Within DFT-r2SCAN, Li2Pd2Be (space group Pm) is found to have a B_0 of 76 GPa.
Within DFT-r2SCAN, a Mn₂FeN₃(103) slab (space group I4/mmm) is found to have a specific surface energy of 1.79 J/m^2.